Computed values

Calculations on silver incorporated on the hafnium sublattice in monoclinic HfO2 (total magnetization (μB): 1 for q = 0, 0 for q = -1) with DD-r²SCAN (remark: one charge is never the lowest (negative U); such barriers missed their lab check, and real ones can be far lower) yield a Marcus capture barrier (electron capture at charge 0) of 2.29 eV.
With HSE06, we obtain for a selenium–oxygen defect pair (Se_Si–O_i) in Si (total magnetization (μB): 1 for q = +1, 0 for q = 0) (remark: such barriers missed their lab check, and real ones can be far lower) a Marcus capture barrier (electron capture at charge +1) of 0.30 eV.